Calculated properties

formula & system & functional & remark & minimum projectile–F distance along the trajectory [Å] & minimum projectile–H distance along the trajectory [Å] & minimum projectile–N distance along the trajectory [Å] & minimum projectile–Si distance along the trajectory [Å] & maximum E_recoil over all Si atoms of the slab [eV] & maximum E_recoil over all N atoms of the slab [eV] \\
\hline
rearranged form of amorphous Si3N4 with F and NH & one impact of a neutral 50 eV Ar atom, incident at 30° from the normal, on a line that passes 0.63 Å from N 1.0 Å below the top and 1.27 Å from H 0.8 Å below the top, slab at 0 K & r²SCAN molecular dynamics & one trajectory, not a mean; a learned potential made the glass & 1.69 & 1.81 & 1.56 & 1.60 & 5.89 & 18.34 \\